When the conversion of one adsorbed N$_{2}$H$_{4}$ to 2 adsorbed NH$_{2}$ species on the molybdenum (110) surface precovered by (CH$_{3}$)$_{3}$CN at an areal density of 2.9 per nm² (supercell area of 1.75 nm²) is calculated with harmonic transition-state theory on optB88-vdW//rev-vdW-DF2 (remark: the same calculation in rev-vdW-DF2 missed its lab check on clean surfaces' barriers; any barrier to entering the layer is left out), the log₁₀ of the reaction probability per gas-surface collision at 300 °C, without blocking by the layer is 0.0.
We ran harmonic transition-state theory on RPBE//rev-vdW-DF2 on the reaction (CH3)2NNH2* → CH3N(CH2)NH2* + H* on Ru(0001) precovered with 1.3 cod per nm² (1.59 nm² cell, cod: 1,5-cyclooctadiene) (remark: any barrier to entering the layer is left out; may be too fast, as any rise to the separated fragments isn't counted) and found that its log₁₀ of the reaction probability per gas-surface collision at 300 °C, without blocking by the layer is -10.7.
When the reaction IrCp(CO)2* → Ir(cyclo[CCHCHCHCH])(CO)2* + H* on Ir(111) precovered with 5.6 NH per nm² (supercell area of 1.61 nm²) is calculated with harmonic transition-state theory on rev-vdW-DF2 (remark: this method missed its lab check on clean surfaces' barriers; the layer has a lower arrangement that the search missed; counts from the reactant's rearranged layer; the top may be too high, as its layer is in a higher form than the reactant's; the search may have missed a lower arrangement of the layer; may be too fast, as any rise to the separated fragments isn't counted), the log₁₀ of the reaction probability per gas-surface collision at 300 °C, without blocking by the layer is 0.0.
When the reaction Rh(acac)(cod)* → Rh(acac)* + cod* on Rh(111) precovered with 11.4 Al per nm² (1.57 nm² cell, acac: acetylacetonate, cod: 1,5-cyclooctadiene) is calculated with harmonic transition-state theory on rev-vdW-DF2 (remark: this method missed its lab check on clean surfaces' barriers; the layer has a lower arrangement that the search missed; the barrier may be far too high, as the path may not begin at the reactant's lowest pose; the saddle has no imaginary mode on a rigid slab; the surface itself rearranges; the search may have missed a lower arrangement of the layer; may be too fast, as any rise to the separated fragments isn't counted), the log10 of the reactive sticking coefficient at 300 °C is 0.0.